## aqueous species GaCl2(H2O)–OGa(OH)2(H2O), initial state, bond at the dash not yet attacked
B3LYP-D4/C-PCM results
internuclear distance of the scissile Ga–O bond to the leaving group: 1.914 Å